DFT results

1. O vacancy with added H and OH near the interface of amorphous SiO2 on amorphous InGaZnO4 (model 2), 1.7 Å deep in a-SiO₂, measured from interface 1: r²SCAN (remark: one site in one model; this method missed its lab check) O-H bond length (charge state 0) 0.960 Å, harmonic O-H stretch wavenumber (charge state 0) 3848 cm-1, anharmonic O-H stretch wavenumber (charge state 0) 3682 cm-1, harmonic O-D stretch wavenumber (charge state 0) 2801 cm-1, anharmonic O-D stretch wavenumber (charge state 0) 2712 cm-1